formula; case; theory; smallest-magnitude principal value of the ¹³C hyperfine tensor [MHz]; intermediate-magnitude principal value of the ¹³C hyperfine tensor [MHz]; ¹³C hyperfine principal value A_zz (largest in magnitude) [MHz]; core-polarization contribution to the ¹³C isotropic hyperfine coupling constant [MHz]
diamond (C); Al–N complex (Al_C–N_C), charge -1, spin 1/2, about Cs symmetry, nucleus: C with 4 C at 1.53 to 1.55 Å, 2.36 Å from the atom with the most spin; HSE06 hybrid DFT; 18.4; 19.0; 23.4; -0.85